Zr at the coincidence interface between Ru(0001) and β-Si<sub>3</sub>N<sub>4</sub>(0001), solute at an Ru site, 0.4 Å from the interface plane, 1.58 nm² of interface per solute atom, matching 25:3 surface unit cells, rotated 30°, Si<sub>3</sub>N<sub>4</sub> at 2.6% and 2.6% strain; r2SCAN (remark: not checked against measurements; an idealized interface, with no sites tried inside the Si3N4); E<sub>seg</sub> relative to a substitutional site in bulk Ru (negative if bound) -1.77 eV